Computed values

At the DFT-r2SCAN level, a free-standing 1.41 nm thick (10-10) film of Ru [No. 194] (12 atomic layers thick, outermost Ru layer on each side 0.78 Å from the subsurface layer before relaxation) (remark: magnetic here, unlike the bulk, perhaps spuriously) shows a separation of atomic planes 1 and 2 from the top after relaxation of 0.686 Å, a separation of atomic planes 2 and 3 from the top after relaxation of 1.547 Å and a separation of atomic planes 3 and 4 from the top after relaxation of 0.778 Å.
According to DFT-r2SCAN, a free-standing 4 nm thick (111) film of Ir [No. 225] (18 monolayers) has a separation of atomic planes 1 and 2 from the top after relaxation of 2.173 Å, a separation of atomic planes 2 and 3 from the top after relaxation of 2.213 Å and a separation of atomic planes 3 and 4 from the top after relaxation of 2.233 Å.
At the DFT-r2SCAN level, a free-standing 1.12 nm thick (10-10) film of MoP [No. 187] (asymmetric slab of 8 atomic layers, ordered F adlayer (9.7 atoms/nm²) on the P-terminated top surface) shows a separation of atomic planes 1 and 2 from the top after relaxation of 1.047 Å, a separation of atomic planes 2 and 3 from the top after relaxation of 1.845 Å and a separation of atomic planes 3 and 4 from the top after relaxation of 0.911 Å.
At the DFT-r2SCAN level, a free-standing 1.75 nm thick (100) film of W [No. 229] (11 monolayers) shows a separation of atomic planes 1 and 2 from the top after relaxation of 1.395 Å, a separation of atomic planes 2 and 3 from the top after relaxation of 1.634 Å and a separation of atomic planes 3 and 4 from the top after relaxation of 1.561 Å.
According to DFT-r2SCAN, a free-standing 1.07 nm thick (111) film of NiAl [No. 221] (thickness 13 atomic layers, two Al-terminated surfaces, plus an ordered top-side O adlayer, areal density 7.1 at./nm²) has a separation of atomic planes 1 and 2 from the top after relaxation of 1.025 Å, a separation of atomic planes 2 and 3 from the top after relaxation of 0.475 Å and a separation of atomic planes 3 and 4 from the top after relaxation of 0.934 Å.
According to DFT-r2SCAN, a free-standing 1.86 nm thick (111) film of Cu [No. 225] (slab of 9 atomic layers, ordered H adlayer (9 atoms/nm²) on the top surface) has a separation of atomic planes 1 and 2 from the top after relaxation of 2.090 Å, a separation of atomic planes 2 and 3 from the top after relaxation of 2.066 Å and a separation of atomic planes 3 and 4 from the top after relaxation of 2.069 Å.
At the DFT-PBEsol level, a free-standing 0.78 nm thick (100) film of Pt [No. 225] (4 monolayers) shows a separation of atomic planes 1 and 2 from the top after relaxation of 1.899 Å, a separation of atomic planes 2 and 3 from the top after relaxation of 1.931 Å and a separation of atomic planes 3 and 4 from the top after relaxation of 1.899 Å.
At the DFT-r2SCAN level, a free-standing 0.67 nm thick (110) film of Rh [No. 225] (slab of 5 atomic layers, ordered H adlayer (9.8 atoms/nm²) on the top surface) (remark: magnetic here, unlike the bulk, perhaps spuriously) shows a separation of atomic planes 1 and 2 from the top after relaxation of 1.229 Å, a separation of atomic planes 2 and 3 from the top after relaxation of 1.364 Å and a separation of atomic planes 3 and 4 from the top after relaxation of 1.412 Å.